DFT results

Task: estimate the DFT (r2SCAN) result for crystalline PtV/amorphous HfO2, with 7 O/nm² at the interface (remark: a learned potential made the glass).
Answer: work function of the parted electrode 5.830 eV and unrelaxed work of separation 2.886 J/m²

Q: What does DFT (r2SCAN) give for FeMo/amorphous ZrO2 (remark: a learned potential made the glass)?
A: The work function of the parted electrode is 4.119 eV and the unrelaxed work of separation is 3.116 J/m².

Task: estimate the DFT (r2SCAN) result for largely disordered Zr3Ni on amorphous HfO2 (remark: a learned potential made the glass).
Answer: work function of the parted electrode 3.374 eV and unrelaxed work of separation 4.126 J/m²

Q: What does DFT (r2SCAN) give for In3Be/amorphous ZrO2 (remark: a learned potential made the glass)?
A: The work function of the parted electrode is 4.046 eV and the unrelaxed work of separation is 1.428 J/m².

Task: estimate the DFT (r2SCAN) result for crystalline Ta3Ag/amorphous ZrO2 (remark: a learned potential made the glass).
Answer: work function of the parted electrode 4.385 eV and unrelaxed work of separation 3.440 J/m²

Task: estimate the DFT (r2SCAN) result for largely disordered MgNi/amorphous ZrO2, with 2 O/nm² at the interface (remark: a learned potential made the glass).
Answer: work function of the parted electrode 3.892 eV and unrelaxed work of separation 4.267 J/m²

Q: What does DFT (r2SCAN) give for AgW/amorphous HfO2 (remark: a learned potential made the glass)?
A: The work function of the parted electrode is 3.989 eV and the unrelaxed work of separation is 0.852 J/m².

Q: What does DFT (r2SCAN) give for Os3Sb/amorphous HfO2 (remark: a learned potential made the glass)?
A: The work function of the parted electrode is 4.518 eV and the unrelaxed work of separation is 0.228 J/m².

Task: estimate the DFT (r2SCAN) result for crystalline MoNbN2/amorphous ZrO2, with 4.5 O/nm² at the interface (remark: a learned potential made the glass).
Answer: work function of the parted electrode 6.061 eV

Task: estimate the DFT (r2SCAN) result for crystalline Pt3Nb/amorphous ZrO2, with 4.5 O/nm² at the interface (remark: a learned potential made the glass).
Answer: work function of the parted electrode 5.616 eV and unrelaxed work of separation 3.258 J/m²

Task: estimate the DFT (r2SCAN) result for Cd3Mo/amorphous ZrO2 (remark: a learned potential made the glass).
Answer: work function of the parted electrode 3.884 eV and unrelaxed work of separation 0.728 J/m²

Q: What does DFT (r2SCAN) give for Cu3Mg/amorphous ZrO2 (remark: a learned potential made the glass)?
A: The work function of the parted electrode is 3.575 eV and the unrelaxed work of separation is 2.131 J/m².

Task: estimate the DFT (r2SCAN) result for SnTa/amorphous HfO2 (remark: a learned potential made the glass).
Answer: work function of the parted electrode 4.444 eV and unrelaxed work of separation 0.516 J/m²

Q: What does DFT (r2SCAN) give for largely disordered Ti3Ni on amorphous ZrO2 (remark: a learned potential made the glass)?
A: The work function of the parted electrode is 3.532 eV and the unrelaxed work of separation is 4.471 J/m².

Q: What does DFT (r2SCAN) give for CaSr/amorphous ZrO2 (remark: a learned potential made the glass)?
A: The work function of the parted electrode is 2.714 eV.

Task: estimate the DFT (r2SCAN) result for Pt3La/amorphous HfO2 (remark: a learned potential made the glass).
Answer: work function of the parted electrode 2.952 eV and unrelaxed work of separation 2.391 J/m²

Task: estimate the DFT (r2SCAN) result for Au3Pt/amorphous Al2O3 (remark: a learned potential made the glass).
Answer: work function of the parted electrode 5.319 eV and unrelaxed work of separation 0.669 J/m²

Q: What does DFT (r2SCAN) give for Ga3Be/amorphous Al2O3 (remark: a learned potential made the glass)?
A: The work function of the parted electrode is 4.136 eV and the unrelaxed work of separation is 1.176 J/m².

Q: What does DFT (r2SCAN) give for crystalline Mo3TaN4 on amorphous Al2O3 with 7 O/nm² between them (remark: a learned potential made the glass)?
A: The work function of the parted electrode is 6.192 eV.

Task: estimate the DFT (r2SCAN) result for AlSi/amorphous HfSiO4 (remark: a learned potential made the glass).
Answer: work function of the parted electrode 4.210 eV and unrelaxed work of separation 1.670 J/m²

Task: estimate the DFT (r2SCAN) result for Zr3Ti/amorphous Al2O3 (remark: a learned potential made the glass).
Answer: work function of the parted electrode 3.413 eV and unrelaxed work of separation 3.985 J/m²

Task: estimate the DFT (r2SCAN) result for largely disordered Ca3Y/amorphous Al2O3, with 4.5 O/nm² at the interface (remark: a learned potential made the glass).
Answer: work function of the parted electrode 2.986 eV

Q: What does DFT (r2SCAN) give for crystalline NbZrC2/amorphous HfSiO4, with 2 O/nm² at the interface (remark: a learned potential made the glass)?
A: The work function of the parted electrode is 5.097 eV and the unrelaxed work of separation is 2.014 J/m².

Q: What does DFT (r2SCAN) give for Sc3Fe on amorphous HfO2 (remark: a learned potential made the glass)?
A: The work function of the parted electrode is 3.167 eV and the unrelaxed work of separation is 3.782 J/m².